PBE predicts that 200 nm-grained aluminum with Σ5(310) coincidence site lattice boundaries and an addition of 0.11% calcium has a ΔE_seg of -1.51 eV. PBE gives 200 nm-grained aluminum with Σ5(310) coincidence site lattice boundaries and an addition of 0.08% yttrium a ΔE_seg of -1.41 eV. PBE predicts that 25 nm-grained silver with Σ5(310) coincidence site lattice boundaries and an addition of 0.15% indium has a ΔE_seg of -0.320 eV. PBE predicts that 25 nm-grained silver with Σ5(310) coincidence site lattice boundaries and an addition of 0.14% tin has a ΔE_seg of -0.257 eV.